{"compound": "Y2PdGa", "space_group": "Fm-3m", "system": "(110) surface, 5.0 Å film", "method": "MACE-MPA-0 (machine-learned potential)", "specific surface energy [J/m2]": 0.86}
{"compound": "Sc₃BiS₆(010) surface", "space_group": "#11", "system": "5.6 Å thick", "method": "r2SCAN+rVV10", "specific surface energy [J/m2]": 0.94}
{"compound": "MoNiAs(10-10) surface", "space_group": "#189", "system": "10.3 Å thick", "method": "r²SCAN", "specific surface energy [J/m2]": 1.80}
{"compound": "Ni6SiS2", "space_group": "I4mm", "system": "(100) surface, 3.5 Å film", "method": "SG4", "remark": "doubtful: it includes the strain energy of another functional's geometry", "specific surface energy [J/m2]": 1.54}
{"compound": "TiFeCoSn(110) surface", "space_group": "#216", "system": "8.5 Å thick", "method": "r2SCAN+rVV10", "remark": "doubtful", "specific surface energy [J/m2]": 1.95}
{"compound": "BaAu(100) surface", "space_group": "#62", "system": "12.4 Å thick", "method": "HSE06", "remark": "doubtful: it includes the strain energy of another functional's geometry", "specific surface energy [J/m2]": 0.52}
{"compound": "VCo₂Ga₃(110) surface", "space_group": "#123", "system": "5.9 Å thick", "method": "PET-OMat-S (machine-learned potential)", "specific surface energy [J/m2]": 1.44}
{"compound": "BeZnS₂(110) surface", "space_group": "#122", "system": "5.4 Å thick", "method": "LDA", "remark": "doubtful: it includes the strain energy of another functional's geometry", "specific surface energy [J/m2]": 0.92}
{"compound": "TaMo(010) surface", "space_group": "#12", "system": "9.0 Å thick", "method": "MACE-MPA-0 (machine-learned potential)", "specific surface energy [J/m2]": 2.77}
{"compound": "ZrNiSi", "space_group": "Imm2", "system": "(100) surface, 7.8 Å film", "method": "MS1", "remark": "doubtful: it includes the strain energy of another functional's geometry", "specific surface energy [J/m2]": 2.29}
{"compound": "Zr₅Fe₄Co(110) surface", "space_group": "#123", "system": "6.6 Å thick", "method": "r2SCAN+rVV10", "remark": "doubtful: it includes the strain energy of another functional's geometry", "specific surface energy [J/m2]": 2.15}
{"compound": "Y₅Ir₄Ni(110) surface", "space_group": "#123", "system": "4.7 Å thick", "method": "r²SCAN", "specific surface energy [J/m2]": 1.23}